Compound & Space group & System & Theory & Remark & Result \\
\hline
gaseous LaBr3 & - & name: lanthanum tribromide & ωB97M-V//ωB97X-D3(BJ) & not checked against measurements & first adiabatic ionization energy 9.47 eV; EA (vertical) 1.43 eV; adiabatic EA 1.57 eV; first VDE of the corresponding monoanion 1.65 eV \\
β-Si$_{3}$N$_{4}$ & - & Fe$_{i}$ center, net spin 4 μB at charge +2 and 3 μB at charge +1 & HSE06 & such energies were too low in their lab check & vertical emission energy for radiative capture of an electron by the defect in charge state +2 3.73 eV; optical ionization energy (vertical) for electron detrapping from charge +1 4.92 eV; vertical optical emission energy, defect to valence band, charge +1 before capture 0.84 eV; vertical photoionization energy for hole emission from charge state +2 2.04 eV \\
α-cristobalite SiO$_{2}$(101) surface with 4.9 single silanol groups per nm² & - & surface O atom (bonded to H and Si, and to Al of the adsorbate; donating an H bond to O; level with the adsorbate-free surface's top heavy atom) beside the adsorbed product of the step O-AlMe(OiPr)* + O3 → O-Al(OiPr)(OOOMe)* (earlier: AlMe2(OiPr) monomer binds at O-H and loses Me as CH4), coverage 0.61 per nm² & PBEsol ΔSCF on r2SCAN+rVV10 geometries & its lab check passed, but had no case like this; the product may have lower forms & oxygen 1s ionisation energy referred to the adsorbate-free surface's vacuum level after calibration against a single measured line 539.53 eV; O 1s chemical shift referenced to the substrate's own O 1s line 1.59 eV \\
bixbyite In2O3 & Ia-3 & N on O's site next to Si on In's site, charge +1, spin 1/2, on the In site with 6 O at a mean 2.19 Å, about C1 symmetry, nucleus: In with 1 N at 2.08 Å and 5 O at 2.16 to 2.48 Å, 2.08 Å from the atom with the most spin & DD-PBE0 on HSE06 geometries & this charge is never the stable one; the isotropic part lacks core polarization & isotropic hyperfine coupling constant a$_{iso}$ for ¹¹⁵In -255 MHz; ¹¹⁵In dipolar hyperfine coupling T (A∥ = A$_{iso}$ + 2T) -3.04 MHz \\
AlEt3 adsorbed on fluorinated monoclinic HfO2(001), with 7.6 bridging F per nm² & - & coverage 0.95 per nm², intact & RPBE-D3//r2SCAN+rVV10 & not checked against measurements; one of several forms of this termination; counts from the monomer, though the vapour can be largely dimers; the surface is metastable, as it has a lower form & electronic adsorption energy ΔE$_{ads}$, exothermic negative -1.50 eV \\
polar orthorhombic (Pca21) Hf0.5Zr0.5O2 with La on 18.8% of the cation sites and compensating vacancies on 4.69% of the O sites & - & stress-free, one quasi-random Hf13Zr13La6O61 cell & HSE06 & not checked against measurements; the polar phase is strongly distorted & calculated band gap (counting any defect levels) 5.39 eV \\
ZnInGaO$_{4}$ & R3m, no. 160 & Cr$_{In}$ center, ordered model, neutral, 3 unpaired electrons & r²SCAN & - & minimum principal value of the onsite force-constant tensor Φ$_{ii}$ of the chromium atom 16.1 eV/Å²; middle eigenvalue of the on-site force-constant matrix of Cr 20.2 eV/Å²; largest eigenvalue of the on-site force-constant matrix of Cr 20.2 eV/Å² \\
[VO(O$_{2}$)(OH)(H$_{2}$O)$_{3}$] (solvent: water) & - & distorted pentagonal bipyramidal, singlet, ligand bound by 2 O; ligand, in any protonation state: peroxide & B3LYP-D4/C-PCM with no outer waters & - & oxygen–hydrogen bond length for the most positive hydrogen 0.972 angstrom; ZPVE 255.1 kJ mol⁻¹; CN(V) 7 \\
lone Mo adatom on the Ge-alloyed W(110) surface, with Ge in 25% of top-layer sites & - & - & transition-state theory on r2SCAN+rVV10 & not checked against measurements; the adatom is metastable, as it's lower once it enters or rearranges the surface; the added element's arrangement is assumed; the prefactor is assumed, and may be tenfold off & rate per path of the adatom exchange mechanism with a surface-layer atom at 25 °C 2.9e+07 s⁻¹; rate per path of the adatom exchange mechanism with a surface-layer atom at 100 °C 2.7e+08 s⁻¹; rate per path of the adatom exchange mechanism with a surface-layer atom at 250 °C 3.4e+09 s⁻¹; rate per path of the adatom exchange mechanism with a surface-layer atom at 400 °C 1.4e+10 s⁻¹ \\
Ba-doped SrTiO$_{3}$ perovskite (1 Ba replacing Sr per 4 f.u.) & - & (111) film at -2% biaxial strain, space group Pm & r2SCAN+rVV10 & not checked against measurements; for one orientation of the dopants & ΔE$_{strain}$ relative to the unstrained structure 56.9 meV per formula unit; mean of the two in-plane principal stresses (tension taken as positive) -8.1 GPa \\
a-Ga-Zn-O (cation ratio Ga:Zn = 5:1) & - & Ga atom (bonded to 5 O at 1.84 to 2.02 Å), defect-free, quenched sample 1 & HSE06 on r2SCAN geometries & such values missed their lab check; a learned potential made the glass & ⁷¹Ga quadrupole coupling constant (C_Q) -12.2 MHz \\
wurtzite-type GaN with indium substituted on 33.3% of the cation sites & - & (0001) film at +3% biaxial strain, one quasi-random Ga32In16N48 cell, single domain & r²SCAN & the same calculation in r2SCAN+rVV10 missed its lab check & piezoelectric charge constant d$_{33}$,f of a clamped film, perpendicular to the film plane 5.04 pm/V \\
Ba-doped SrZrO$_{3}$ perovskite (4 Ba replacing Sr per 8 f.u.) & - & one quasi-random cell, stress-free, space group Pmm2, pseudocubic axes a ≤ b ≤ c & PBEsol on r2SCAN+rVV10 geometries & this method missed its lab check & electronic contribution to the permittivity along a 4.79; electronic dielectric constant ε$_{∞}$ along b 4.79; clamped-ion dielectric constant in the c direction 4.86 \\
Ir & Fm-3m & step along [011] on the (100) surface, unreconstructed, one layer high, from the vicinal (5 -1 1) surface with terraces 6.8 Å wide, for the Ir atom with 10 neighbours within 3.25 Å & GGA-PBEsol & - & displacement Δz from the ideal bulk site along the outward normal of the vicinal surface 0.07 angstrom; mean bond strain with respect to the bulk crystal -0.3 %; ε$_{d}$ − E$_{F}$ (occupied states only) -3.37 eV \\
gas-phase dissociative ionization e⁻ + Ga(MeCp)Me2 → Ga(MeCp)Me⁺ + CH3 + 2 e⁻ & - & - & B2GP-PLYP-D3(BJ)//ωB97X-D3(BJ) & not checked against measurements & thermodynamic threshold energy at 0 K 8.33 eV \\
NH$_{4}$⁺-assisted cleavage by F⁻ of the Si–O bond in a SiF$_{3}$-OSiH$_{3}$ cluster representing SiO$_{2}$ in water & - & 3 further explicit waters, etchant at 1 mol/L, its parts already together, associative path & r2SCAN-D4/SMD//B3LYP-D4 & this method missed its lab check & ΔG(separated reactants → reactant complex) at 25 °C 28.4 kJ mol⁻¹; free-energy difference at 25 °C (first intermediate, an adduct, minus separated reactants) -27.9 kJ mol⁻¹; G$_{rel}$(TS2) at 25 °C (Si–O bond making, isolated reactants = 0) -12.1 kJ mol⁻¹; G(INT2, adduct) − G(separated reactants) at 25 °C -27.1 kJ mol⁻¹; Gibbs free energy change at 25 °C from the separated reactants to the third transition state (3 H transfers) -6.9 kJ mol⁻¹; Gibbs free energy of the third intermediate (adduct) relative to the separated reactants at 25 °C -6.2 kJ mol⁻¹ \\
the gas-phase dissociative ionization e⁻ + Te(iPr)2 → Te(iPr)⁺ + iPr + 2 e⁻ & - & - & CCSD(T)//ωB97X-D3(BJ) & not checked against measurements & thermodynamic threshold energy at 0 K 10.19 eV \\
a-In-Ga-O (cation ratio In:Ga = 3:1) & - & O atom (bonded to 3 In and 1 Ga; 2.85 Å from the defect) at an O vacancy holding two H (charge 0; as two H on metals; the missing O was bonded to 1 In and 2 Ga; nearest metals Ga at 1.9 Å, Ga at 2.0 Å, In at 2.3 Å, In at 3.2 Å and Ga at 3.2 Å) & r²SCAN & not checked against measurements; a learned potential made the glass; with the core hole its sign may differ & O 1s binding energy shift in the initial-state approximation, relative to the O mean in the pristine film 0.46 eV; O 1s binding energy shift without final-state effects, relative to the same atom in the absence of the defect 0.04 eV \\
polar orthorhombic (Pca21) HfO2 with Mg on 3.12% of the cation sites and compensating vacancies on 1.56% of the O sites & - & (001) film at +1% biaxial strain, one quasi-random Hf31MgO63 cell, lowest unconstrained path found for polarization reversal in 32 formula units & HSE06 on r2SCAN+rVV10 geometries & not checked against measurements; the path passes a structure below both polar states & barrier height for polarization switching 36.5 meV per formula unit \\
gas-phase reaction RuCpCl(CO)2 → RuCl(CO)2 + Cp & - & - & PBE0-D3(BJ) & - & shortest Ru-C distance to the leaving group in the reactant geometry 2.208 angstrom; largest Ru-C separation between the centre and the leaving ligand in the reactant 2.262 angstrom; cumulative Wiberg-Mayer bond order of the leaving ligand to the remaining fragment 1.33; Bader fragment charge of the leaving ligand before dissociation -0.09 e; electronic dissociation energy to unrelaxed fragments 488 kJ mol⁻¹ \\
Nb-doped 2H-WS$_{2}$ (P63/mmc) with 4.17% of W sites substituted (7.7×10²⁰ cm⁻³) & - & bulk layered crystal, periodic array of neutral dopants, at the undoped r2SCAN+rVV10 lattice, no spin-orbit coupling & TASK on r2SCAN+rVV10 geometries & the same calculation in HSE06 missed its lab check & calculated bandgap shift of the undoped host with the same number of holes and a uniform compensating background 0.005 eV; hole effective mass from the plasma frequency (undoped host in jellium, same p) 0.761 m_e; unscreened plasma energy of the undoped host at the same hole concentration with a jellium background 1.18 eV \\
gas-phase reaction SiMe3(NHiPr) → SiMe3(NH2) + propene & - & - & transition-state theory on CCSD(T)//PBE0-D3(BJ) & not checked against measurements & common logarithm of the unimolecular rate coefficient in the high-pressure limit (s⁻¹), 200 °C -19.2; common logarithm of the unimolecular rate coefficient in the high-pressure limit (s⁻¹), 300 °C -13.6; common logarithm of the unimolecular rate coefficient in the high-pressure limit (s⁻¹), 400 °C -9.6 \\
B substituting for Si at the coincidence interface of Si-terminated CoSi2(111) with Ru(0001) & - & substituting for Si 2.5 Å from the interface plane, one solute atom per 0.86 nm², matched at 7:13 surface cells, rotated by 5.2°, Ru strained by 2% and 2% & r²SCAN & not checked against measurements; an idealized interface, with no sites tried inside the Ru & segregation energy E$_{seg}$ (zero: solute substituting in bulk CoSi$_{2}$, negative: bound) -1.11 eV \\
adsorbate-free Mo (110) facet & - & B atom (in B2H5; bonded to 3 H and B, and to 2 Mo of the surface) of reacted B2H6 (split into B2H5 (on Mo) and H (on Mo)), coverage 0.89 per nm² & r2SCAN ΔSCF on r2SCAN+rVV10 geometries & its lab check passed, but had no case like this; other products may be lower & B 1s core-level binding energy (CLBE, Fermi-level reference, aligned to one measured peak) 188.62 eV \\
the gas-phase dissociative ionization e⁻ + CHF2CHF → CHF=CHF + F⁺ + 2 e⁻ & - & parent molecule: 1,2,2-trifluoroethyl radical & ωB97M-V//ωB97X-D3(BJ) & not checked against measurements & thermodynamic threshold energy at 0 K 19.84 eV \\
orthorhombic (Pca2_1) Hf$_{0.5}$Zr$_{0.5}$O$_{2}$(001) ferroelectric capacitor with Ti-terminated TiN(111) electrodes at zero bias & - & 8 cation planes thick, ordered alloy, rock-salt TiN strained to fit the film, abrupt single-domain model, polarization counted from cubic fluorite, with 1/6 O added for each outermost cation at its top interface & spin-polarized r2SCAN+rVV10 on geometries relaxed without spin & not checked against measurements & [E(P↑) − E(P↓)]/A 0.01 J m-2 \\
a-InGaZnO (In:Ga:Zn = 1:3:2) & - & O atom (bonded to 2 Ga and 1 Zn; 3.88 Å from the defect) at interstitial H (charge +1; as a hydroxyl; nearest metals Ga at 2.3 Å, Zn at 2.4 Å, Zn at 2.7 Å, Zn at 2.7 Å and Ga at 3.2 Å) & r²SCAN & such values missed their lab check; a learned potential made the glass & ¹⁷O quadrupole coupling C_Q (eQV_zz/h) 4.78 MHz; EFG asymmetry parameter η 0.70 \\
Ni substituting for Al at the metastable form of the coincidence interface of NiAl(110) with N-terminated wurtzite AlN(000-1) & - & one antisite atom per 0.93 nm², matched at 8:11 surface cells, rotated by 12.4°, AlN strained by 3.7% and -2.7% & r²SCAN & not checked against measurements; an idealized interface, with no sites tried inside the AlN; the clean interface may be only metastable & minimum segregation energy over all sites, relative to a substitutional site in bulk NiAl (negative if bound) -0.55 eV \\
a-InGaZnO (In:Ga:Zn = 1:4:1) & - & O vacancy holding one H (charge 0; as H on metal; the missing O was bonded to 1 In, 2 Ga and 1 Zn; nearest metals Ga at 1.8 Å, Zn at 2.1 Å, In at 2.3 Å, Ga at 2.5 Å and Ga at 3.5 Å) & r²SCAN & not checked against measurements; a learned potential made the glass; it may ionize in a larger cell; this form is never the stable one in HSE06 & standard deviation of the full EPR spectrum due to In, Ga and H hyperfine splittings 104.0 mT; standard deviation of the full EPR spectrum due to In, Ga and H hyperfine splittings excluding the largest-contributing nucleus 36.7 mT; participation ratio P of the spin distribution (~170-atom cell, whole cell = 1) 0.042 \\
LiAg2Ge & Fm-3m & - & r2SCAN + spin-orbit coupling & not checked against measurements & total Fermi surface area, summed over both spins 25.9 Å⁻²; average carrier speed at the Fermi level 10.9 ×10⁵ m/s; g(E$_{F}$), electronic density of states per atom at the Fermi level 0.240 states/(eV atom) \\
4H-SiC & P6$_{3}$mc, no. 186 & As$_{Si}$-V$_{C}$ complex, in its lowest form at each charge & r²SCAN & not checked against measurements & minimum eigenvalue of the elastic dipole tensor P(q = +1), electron chemical potential at the VBM (positive for a defect that expands the host) -3.8 eV; second-largest principal value of the elastic dipole tensor P$_{ij}$ at q = +1 with the Fermi level at the valence band edge (positive sign for expansion) -3.8 eV; elastic dipole tensor, max. principal value (q = +1, E$_{F}$ at VBM, > 0 for expansion) 15.1 eV \\
the coincidence interface of NiAl(110) with Al-terminated α-Al2O3(0001) & - & matched at 8:5 surface cells, rotated by 0°, Al2O3 strained by -1.8% and -3.7% & RPBE & the same calculation in r2SCAN missed its lab check; an idealized interface; the partner is strained, as a thick film wouldn't be; a lower structure may exist; the conductor's atoms have changed the termination; the work of separation splits a layer arbitrarily & interfacial work of separation, each face keeping its own interfacial atoms 2.14 J m-2 \\